Crystal & Space group & Functional & Remark & Result \\
\hline
Ba2SnTe3 & C2/c, No. 15 & B1WC & - & computed band gap 2.46 eV \\
Co2Sb3 & R-3c, No. 167 & PBEsol & without LO-TO splitting & highest-frequency Γ mode without LO–TO splitting 258 cm⁻¹ \\
Bi2S2Se & R-3m, No. 166 & rev-vdW-DF2 & - & c13 20.61 GPa; c33 36.59 GPa; c44 21.41 GPa; Poisson's ratio νH in the Hill approximation 0.246 \\
SrCu & Pm-3m, No. 221 & HSE06 & - & bulk modulus B 25 GPa \\